We ran r2SCAN+rVV10//rev-vdW-DF2 on Al/Rh-terminated RhAl(110) with adsorbed Al(CH3)Cl2 (remark: the same calculation in rev-vdW-DF2 missed its lab check on binding energies; some starts fell apart, so it may be short-lived) and found that its adsorption free energy in the harmonic approximation at 200 °C and 10 Pa is -0.79 eV, its adsorption free energy in the harmonic approximation at 300 °C and 10 Pa is -0.54 eV and its adsorption free energy in the harmonic approximation at 400 °C and 10 Pa is -0.28 eV. We ran rev-vdW-DF2 on RuO4 adsorbed on Ru(10-15) (remark: this method missed its lab check on binding energies) and found that its adsorption free energy in the harmonic approximation at 200 °C and 10 Pa is -5.25 eV, its adsorption free energy in the harmonic approximation at 300 °C and 10 Pa is -4.98 eV and its adsorption free energy in the harmonic approximation at 400 °C and 10 Pa is -4.71 eV. We ran RPBE//rev-vdW-DF2 on the MoO2F2/Mo(321) adsorption system (remark: the same calculation in rev-vdW-DF2 missed its lab check on binding energies; some starts fell apart, so it may be short-lived) and found that its adsorption free energy in the harmonic approximation at 200 °C and 10 Pa is -1.95 eV, its adsorption free energy in the harmonic approximation at 300 °C and 10 Pa is -1.66 eV and its adsorption free energy in the harmonic approximation at 400 °C and 10 Pa is -1.37 eV. We ran rev-vdW-DF2 on the cyclo-CH(SiI3)CHCHCHCH adsorption structure on CoSi(100) with Co/Si surface termination (remark: this method missed its lab check on binding energies) and found that its adsorption free energy in the harmonic approximation at 200 °C and 10 Pa is -0.78 eV, its adsorption free energy in the harmonic approximation at 300 °C and 10 Pa is -0.46 eV and its adsorption free energy in the harmonic approximation at 400 °C and 10 Pa is -0.15 eV. We ran RPBE//rev-vdW-DF2 on the CH3NCH2/Rh(111) adsorption system (remark: the same calculation in rev-vdW-DF2 missed its lab check on binding energies) and found that its adsorption free energy in the harmonic approximation at 200 °C and 10 Pa is 0.71 eV, its adsorption free energy in the harmonic approximation at 300 °C and 10 Pa is 0.99 eV and its adsorption free energy in the harmonic approximation at 400 °C and 10 Pa is 1.26 eV. When the SiHF3/W(110) adsorption system is calculated with r2SCAN+rVV10//rev-vdW-DF2 (remark: the same calculation in rev-vdW-DF2 missed its lab check on binding energies; some starts fell apart, so it may be short-lived), the adsorption free energy in the harmonic approximation at 200 °C and 10 Pa is 0.77 eV, the adsorption free energy in the harmonic approximation at 300 °C and 10 Pa is 0.99 eV and the adsorption free energy in the harmonic approximation at 400 °C and 10 Pa is 1.20 eV. We ran r2SCAN+rVV10//rev-vdW-DF2 on SiH3I(ads) on the mixed Si–Ti termination of C54-TiSi2(131) (unit cell edges a < b < c) (remark: the same calculation in rev-vdW-DF2 missed its lab check on binding energies; some starts fell apart, so it may be short-lived) and found that its adsorption free energy in the harmonic approximation at 200 °C and 10 Pa is -0.53 eV, its adsorption free energy in the harmonic approximation at 300 °C and 10 Pa is -0.28 eV and its adsorption free energy in the harmonic approximation at 400 °C and 10 Pa is -0.03 eV. When CH2CHCHCCH2 adspecies on the Si-terminated (011) surface of PtSi (cell axes b < a < c) is calculated with RPBE//rev-vdW-DF2 (remark: the same calculation in rev-vdW-DF2 missed its lab check on binding energies), the adsorption free energy in the harmonic approximation at 200 °C and 10 Pa is -0.53 eV, the adsorption free energy in the harmonic approximation at 300 °C and 10 Pa is -0.24 eV and the adsorption free energy in the harmonic approximation at 400 °C and 10 Pa is 0.05 eV.